DFT results

monoclinic HfO₂(001) hydroxylated to 7.6 bridged OH groups/nm², surface Hf atom (bonded to 6 O, and to N of the adsorbate; 1.1 Å below the adsorbate-free surface's top heavy atom) beside intact adsorbed N2H4, surface coverage 0.95 nm⁻² | HSE06 ΔSCF on r²SCAN+rVV10 geometries (remark: its lab check passed, but had no case like this; less sure for a transition metal in a compound) | XPS chemical shift of Hf 4f7/2 from the substrate component -0.01 eV